compound; space group; method; remark; energy of mixing from SrTe and PbTe in the Fm-3m structure [meV/atom]
SrPb3Te4; Pm-3m; DFT-LDA; doubtful: it includes the strain energy of another functional's geometry; 16.06